Simulation summary

compound & symmetry & system & functional & E_form [eV/atom] & expt. \\
\hline
Ti2VO4 (titanium vanadium oxide) & Fdd2 & - & r2SCAN+U & -2.8 & - \\
Mn2AsO2(PO4) & Pnma & - & r2SCAN+U & -2.1 & - \\
MgCd2S3 (magnesium cadmium sulfide) & Cmc2_1 & - & r2SCAN+rVV10 & -1.1 & - \\
TlGe3SbTe5 & R3m & - & r2SCAN+rVV10 & -0.1 & - \\
Ti6GaSb (titanium gallium antimonide) & Pm-3 & - & DFT-PBEsol & -0.4 & - \\
Sr6ScAl(BO3)6 & R-3 & - & DFT-r2SCAN & -3.1 & - \\
RbLiPbO3 & P21/m & - & r2SCAN+rVV10 & -1.5 & - \\
LaNiP (lanthanum nickel phosphide) & P6_3/mmc & - & DFT-r2SCAN & -1.3 & - \\
Tb11Au4In9 & Cmmm & - & DFT-r2SCAN & -0.8 & - \\
Y3Fe4Al2 intermetallic & P-1 & - & DFT-r2SCAN & -0.2 & - \\
LaAuSn2 & P21/m & - & DFT-r2SCAN & -0.7 & - \\
La2NiGa intermetallic & Amm2 & - & DFT-r2SCAN & -0.4 & - \\
Tb11Rh4Cd9 intermetallic & Cmmm & - & DFT-r2SCAN & -0.6 & - \\
Ca2Ge (calcium germanide) & Pnma & - & DFT-r2SCAN & -0.7 & - \\
BeZnSi2P4 & I-42m & - & DFT-r2SCAN & -0.4 & - \\
Mg3V2O8 (magnesium vanadium oxide) & Cmce & - & DFT-r2SCAN & -2.8 & - \\
Fe4Ni3 intermetallic & P-1 & - & DFT-r2SCAN & -0.1 & - \\
Ba2SiTe4 & P2_1/m & - & r2SCAN+rVV10 & -1.3 & - \\
ScZr2N3 & C2/m & - & DFT-r2SCAN & -2.0 & - \\
ZnAl2Se2S2 & C2 & - & r2SCAN+rVV10 & -1.1 & - \\
P4S9 & P2_1/m & spin polarization neglected & r2SCAN+D4 & -0.2 & P4S9 (P21/c): formation enthalpy = -0.233 eV/atom (298 K) \\
Sr3Ni3Ga4 intermetallic & C2/m & - & DFT-r2SCAN & -0.3 & - \\
Na2ZnS2 (sodium zinc sulfide) & Ibam & - & DFT-r2SCAN & -1.2 & - \\
Sr3Zr2O7 (strontium zirconium oxide) & Ccce & - & DFT-r2SCAN & -3.5 & - \\
BaHg8 & I4/mmm & - & DFT-r2SCAN & -0.3 & - \\
Cs2KSbF6 & Fm-3m & - & DFT-r2SCAN & -2.8 & - \\
alpha-ScO(OH) & Pnma & - & r2SCAN+rVV10 & -2.9 & ScO(OH) (orthorhombic): formation enthalpy = -1093.3 kJ/mol (298 K) \\
KNi2S2 & I4/mmm & no spin & DFT-r2SCAN & -0.7 & - \\
Mg3BN3 & P63/mmc & - & DFT-r2SCAN & -1.0 & - \\
Mg3Cr2S6 & P-31c & - & DFT-r2SCAN & -1.3 & - \\
FeCu3Al6 intermetallic & P3m1 & - & DFT-r2SCAN & -0.2 & - \\
Dy3Co6Ge5 (dysprosium cobalt germanide) & Immm & - & DFT-r2SCAN & -0.5 & - \\